| compound | symmetry | measured | theory | result |
|---|---|---|---|---|
| Sc2PbS | P6_3/mmc, No. 194 | - | rev-vdW-DF2 | volume 21.0 Å³/atom |
| Ag4HgGe2S7 | Cc | density 5.321 g/cm³ (monoclinic, X-ray density) | r2SCAN | density 5.24 g/cm³; energy above competing phases 3 meV/atom; cohesive energy 3.18 eV/atom |